1. 4H-silicon carbide, phosphorus at the silicon position complexed with chlorine at the carbon position, 4H polytype, charge +1, spin 1/2, on the hexagonal site of C and the hexagonal site of Si, about Cs symmetry, nucleus: Cl with 3 Si at 2.20 to 2.46 Å, part of the defect, 2.46 Å from the atom with the most spin: HSE06 hybrid DFT ³⁵Cl quadrupole coupling constant 22.4 MHz, ηQ 0.72, Voronoi spin population of the atom 0.021 electrons, PAW-sphere s spin population of the atom 0.007 electrons, p-orbital spin population in the atom's PAW sphere 0.006 electrons, integrated d spin density inside the atomic PAW sphere 0.003 electrons